Computed values

| compound | symmetry | method | remark | result |
|---|---|---|---|---|
| La2Ni3Ga2 | Cmcm | r2SCAN | - | unscreened intraband plasma energy 3.02 eV; minimum principal-axis bare plasma energy ħω_p,min 2.81 eV; lowest-energy plasmon 13.34 eV; −Re(ε)/Im(ε) at a wavelength of 633 nm 0.08; solar-weighted absorptance of an optically thick sample 40 %; light transmittance τ_v of a 10 nm layer 22 % |
| HfTiBiAs | P-6m2 | r2SCAN | - | number of electrons in occupied 5d states per Hf atom 3.2; occupied Hf 5d band centre relative to E_F -2.84 eV; number of electrons in occupied 3d states per Ti atom 3.0; occupied Ti 3d band centre relative to E_F -1.96 eV; number of electrons in occupied 6s states per Bi atom 1.6; occupied Bi 6s band centre relative to E_F -11.31 eV |
| Ti2IrPt | Cmmm | r2SCAN | - | cell volume per atom 15 Å3/atom |
| UMo2O8 | Pban | r²SCAN+U | - | computed E_g^dir 1.06 eV; computed band gap including spin-orbit coupling 1.01 eV |
| Sr4AgGa3 | Pmm2 | r2SCAN | - | real part of the dielectric function at 633 nm -3.2; imaginary dielectric function ε_2(633 nm) 9.9 |
| SrPdPt2 | R-3m | r2SCAN | - | formation energy per atom -0.7 eV atom⁻¹ |
| Cr5Si3 | I4/mcm | r2SCAN | - | real part of the dielectric function at 633 nm 4.3; imaginary dielectric function ε_2(633 nm) 25 |
| Hf3Fe8Al | R3m | r2SCAN | - | magnetization 1.04 T; spin polarisation P(E_F) 13 % |
| HfZr2TaN4 | P2/m | r2SCAN | - | cell volume per atom 12 Å3/atom |
| BaP4O11 | P21/c | r²SCAN shifted to the HSE06 gap | - | direct absorption onset at α = 1 μm⁻¹ 7.91 eV; computed onset–gap separation (E_onset − E_gap) 0.81 eV; direct absorption onset at α = 10 μm⁻¹ 8.98 eV; α_direct at λ = 589 nm 0.00 per μm; ideal PCE at 0.5 μm absorber thickness (direct transitions only) 0.0 % |
| Mg3CdSe4 | P-43m | r²SCAN+rVV10 | - | elastic constant C11 63.5 GPa; elastic constant C12 45.3 GPa; elastic constant C44 24.3 GPa |
| ZrNi6Ga | P4/mmm | r2SCAN | - | ρλ product along the least favorable axis 21.1 ×10⁻¹⁶ Ω m²; charge-current spin polarization P_j 5 % |
| CuZnGe2O6 | C2/c | r²SCAN+U | - | cell volume per atom 11 Å3/atom |
| Rb2TlFeO4 | I-4 | r²SCAN+U | - | net spin moment 0.0 μ_B/atom |
| CdRhIO6 | P-31c | r2SCAN | - | number of electrons in occupied 2p states per O atom 4.9; centroid of the occupied O 2p PDOS (E_VBM = 0) -3.91 eV |
| FrAgGeO3 | C2/m | r²SCAN shifted to the HSE06 gap | - | index of refraction at 589 nm along a principal axis tilted 19° from a 1.73; n (λ = 589 nm, E at 12° to c) 1.81; refractive index for 589 nm light polarised parallel to the b-axis 1.86 |
| Nb3ZnC2 | P63/mmc | r2SCAN | - | CIELAB lightness 80; a* value 1; CIELAB b* 4; C*_ab 4 |
| Mn2Ni3Si | P63/mmc | r2SCAN | - | elastic constant C11 307 GPa; elastic constant C12 88.4 GPa; elastic constant C13 90.6 GPa; elastic constant C33 360 GPa; elastic constant C44 89.8 GPa |
| CuMnBr5 | C2/c | r²SCAN+U+rVV10 | - | mean net atomic charge of Cu from Bader analysis 0.80 e; mean net atomic charge of Mn from Bader analysis 1.42 e; mean net atomic charge of Br from Bader analysis -0.44 e |
| Ni8GaSi2 | C2/m | r2SCAN | - | density of states at the Fermi level 0.64 per eV per atom |
| C11H10N2O2 | P21 | r²SCAN+rVV10 | - | computed E_g^dir 3.62 eV |
| Rb2Ge2S5 | C2/c | r²SCAN+rVV10 | - | electron m* at 5° relative to the a axis 0.71 mₑ; conduction-band effective mass along b 0.75 mₑ; conduction-band effective mass at 5° from the normal to the (001) plane 1.8 mₑ |
| Rb3NaPa2Te6 | C2/m | r²SCAN+rVV10 | - | electron effective mass m* 19.00 mₑ |
| Sc3RhCu | Cmcm | r2SCAN | - | density of states at the Fermi level 0.70 per eV per atom |
| Ca2Ir3Al | R-3m | r2SCAN | - | N(E_F) with SOC 0.83 per eV per atom; cohesive energy per atom with spin-orbit coupling (SOC) 5.13 eV atom⁻¹ |
| C16H13ClFN3O2S | P-1 | r²SCAN+rVV10 | - | number of electrons in occupied 2p states per N atom 3.3; centroid of the occupied N 2p PDOS (E_VBM = 0) -4.35 eV; number of electrons in occupied 3p states per S atom 1.4; centroid of the occupied S 3p PDOS (E_VBM = 0) -7.69 eV; number of electrons in occupied 3p states per Cl atom 5.0; centroid of the occupied Cl 3p PDOS (E_VBM = 0) -3.61 eV |
| Sr5CrN5 | C2/m | HSE06 | - | computed E_g^dir 0.77 eV; computed band gap including spin-orbit coupling 0.59 eV |
| Ni5Ir | C2/m | r2SCAN | metallic, and in good metals electrons carry most of the heat | Pugh's ratio B/G 2.24; longitudinal sound velocity 5.63 km s⁻¹; transverse sound velocity 2.98 km s⁻¹; average acoustic velocity 3.33 km s⁻¹; T_D 442 K; minimum lattice thermal conductivity κ_min 1.3 W/(m·K) |
| LaSbS | P4/nmm | r²SCAN+rVV10 | - | elastic constant C11 145 GPa; elastic constant C12 61.0 GPa; elastic constant C13 28.3 GPa; elastic constant C33 141 GPa; elastic constant C44 31.0 GPa; elastic constant C66 72.9 GPa |
| C10H19N2O5P | P-1 | r²SCAN+rVV10 | - | electron density-of-states effective mass 11 mₑ; effective density of states in the conduction band at 300 K 9.4e+20 cm⁻³; ΔE to next CB 0.13 eV; hole eff. mass 11 mₑ; valence-band density-of-states effective mass 7.2 mₑ; effective density of states in the valence band at 300 K 4.8e+20 cm⁻³ |
| Na3Y2PuSe6 | C2/m | r²SCAN+rVV10 | - | electron effective mass along a 8.1 mₑ; conduction-band effective mass along b 19 mₑ |
| Rb3Ca2PaO6 | C2/m | r2SCAN | - | formation energy per atom -2.8 eV atom⁻¹ |